Simulation summary

compound  space group  case  theory  remark  result
Ir(111), with a quarter layer of O in fcc hollows (2×2)  -  C atom (bonded to 3 H and C; one of 3 alike) of intact adsorbed GaEt3, coverage 0.98 per nm²  r2SCAN on r2SCAN+rVV10 geometries  at best metastable, as a reacted form is lower  Bader charge of C (ground state) -0.04 e; Bader charge of C (with the core hole, counting its charge) -1.09 e; adsorbate's gain of Bader electrons with the core hole (which overstates the charge transfer) 0.45
amorphous Si3N4 with 4.3 NH2 and 4.3 NH per 100 Å² of surface  -  reaction N-H* + Ru(tmm)(CO)3 → N-Ru(CO)3(tmm·H)* (Ru(tmm)(CO)3 = tricarbonyl(trimethylenemethane)ruthenium) at a full inhibitor layer of CF3COOH (bound by CF3COOH + NH2* → C2O2F3* + NH3; 3.4 per nm²), less one molecule per cell,, 1.16 nm² cell  r2SCAN+rVV10  not checked against measurements; its edge-sharing tetrahedra may be unusually reactive; one patch of a glass that a learned potential made; the slab has a lower form  reaction energy (from the separated reactants to the adsorbed products) -0.03 eV
alpha-Al2O3  R-3c  Re on Al's site  DFT-r2SCAN  -  distance from the Re atom to its nearest neighbour, O (charge -2) 2.16 Å; displacement of the Re atom from the lattice site (charge -2) 0.15 Å
Si_3≡Si• defect near the interface of the HfO2/SiO2/Si(001) stack  -  0.6 Å into the Si from interface 4, the lower (001) face of Si against SiO2, total charge 0, reaction: Si• + HF → Si-F + H  RPBE  one path at one site in one model; the released atom ends up bonded, not free; not checked against measurements  reverse barrier 1.09 eV